Formula	Space group	Case	Method	Result
monoclinic potassium palladium mercury chloride K2PdHg2Cl8	C2/m	+1.5% isotropic strain within the (100) plane	HSE06	distance from K to its farthest first-shell neighbor 4.160 Å; out-of-plane strain ε_⊥ for the (100) orientation -0.378 %
KCO2H	Cmcm	+1% biaxial strain in the (100) plane	HSE06	distance from K to its farthest first-shell neighbor 3.559 Å; out-of-plane strain ε_⊥ for the (100) orientation -0.560 %
KFeSe2	C2/c	-1.5% biaxial strain in the (001) plane	r2SCAN	distance from K to its farthest first-shell neighbor 3.530 Å; out-of-plane strain ε_⊥ for the (001) orientation 0.532 %